Simulation summary

Ba<sub>2</sub>CaFeO<sub>6</sub> [Fm-3m], neutral Ca-on-Ba antisite (CaBa), supercell of 30 atoms by r2SCAN => mean outward relaxation of the nearest neighbours around the defect -0.034 angstrom, max. displacement of host atoms 0.168 angstrom
Mo<sub>4</sub>Nb [I4/m], Hf substituting for Nb (HfNb), 1 out of 5 by PBEsol => density of states within about 0.4 eV of the Fermi energy 0.549 states/eV per atom
(11-20)-oriented Ge<sub>4</sub>Se<sub>2</sub>SnTe<sub>3</sub> surface [R3m], 6.2 Å slab by HSE12 (remark: doubtful: the cell's symmetry or starting geometry may have kept it from a lower structure) => ionization potential (IP) 5.24 eV
CaI<sub>2</sub> [R-3m], two-dimensional structure, 4-layer by rVV10 => EA 3.20 eV
AlPt<sub>4</sub>Zn<sub>3</sub> [C2/m], In substituting for Zn (InZn) (next to 4 Al and 8 Pt), 1 out of 12 by SOGGA (remark: doubtful) => density of states within about 0.4 eV of the Fermi energy 0.189 states/eV per atom
B<sub>8</sub>Mo<sub>2</sub>ReW [Pm] by LDA => density of states within about 0.4 eV of the Fermi energy 0.259 states/eV per atom
AtCaHO [C2/m], I substituting for At (IAt), 1 out of 8 by HSE06 => calculated maximum bandgap in the neighbourhood of the Fermi energy 3.703 eV, calculated E<sub>LUMO</sub> − E<sub>HOMO</sub> 3.703 eV
MgCd2STe2 [Immm] by r2SCAN => a-axis lattice constant 4.134 angstrom, unit-cell parameter b 5.799 angstrom, length of lattice vector c 12.52 angstrom, ρ 5.934 g/cm3, mean nearest-neighbor separation 2.829 angstrom, average bond length from Te to its 6 closest atoms 2.995 angstrom
(010)-oriented Al<sub>3</sub>AsInP<sub>3</sub> surface [Cm], 9.9 Å slab by HSE06 => ionization potential (IP) 5.99 eV
TeTi<sub>5</sub> [Cmmm], neutral vacant Ti site (VTi) (site 3 of 3), 36-atom host supercell, Ti-rich regime by HSE06 (remark: doubtful: it includes the strain energy of another functional's geometry) => E<sub>form</sub> 2.01 eV
(100)-oriented Cd<sub>2</sub>Se<sub>5</sub>Zn<sub>3</sub> surface [I-4m2], 4.1 Å slab by HSE06 => calculated E<sub>g</sub> 2.89 eV
Ag<sub>2</sub>Au<sub>7</sub> [P-31m] by PBEsol => density of states within about 0.4 eV of the Fermi energy 0.270 states/eV per atom